First-principles data

| Compound | Space group | Case | Theory | Computed lowest direct band-gap energy E_dir [eV] | E_strained − E_unstrained [meV/atom] | Average in-plane stress (σ_xx + σ_yy)/2 (tensile > 0) [GPa] | experimental value |
|---|---|---|---|---|---|---|---|
| chalcopyrite AgAlS2 | I-42d | +1.2% biaxial strain in the (110) plane | HSE06 | 3.138 | 2.019 | 1.285 | unstrained AgAlS2 (chalcopyrite, I-42d): band gap 3.13 eV |